At the r2SCAN meta-GGA level, half-Heusler BiNiSc (#216) shows a bulk modulus of 99 GPa. According to r2SCAN+rVV10, orthorhombic hafnium carbodiimide (#58) has a bulk modulus of 19 GPa. According to r2SCAN+rVV10, Ag2Te17 (C2) has a bulk modulus of 26 GPa. According to r2SCAN meta-GGA, orthorhombic Sc$_3$GeS$_2$ (#71) has a bulk modulus of 94 GPa. At the r2SCAN meta-GGA level, tetragonal InMg$_3$H$_2$ (#99) shows a bulk modulus of 48 GPa. According to DFT (PBEsol), hexagonal Nb$_4$As$_3$Se (#187) has a bulk modulus of 173 GPa. At the r2SCAN meta-GGA level, TiVH3 (R3m) shows a bulk modulus of 132 GPa. At the r2SCAN meta-GGA level, rhombohedral Sc$_4$P$_3$ (#166) shows a bulk modulus of 76 GPa. At the r2SCAN meta-GGA level, hexagonal scandium monosulfide (#194) shows a bulk modulus of 104 GPa. According to r2SCAN+rVV10, tetragonal AgNaI$_2$ (#123) has a bulk modulus of 30 GPa. At the r2SCAN+rVV10 level, monoclinic tantalum dioxide (#12) shows a bulk modulus of 248 GPa. At the r2SCAN meta-GGA level, cubic BiCoTh (#216) shows a bulk modulus of 107 GPa.